DFT results

## orthorhombic KBePO4 (Pna2_1)
HSE06 results
computed electronic band gap: 7.2 eV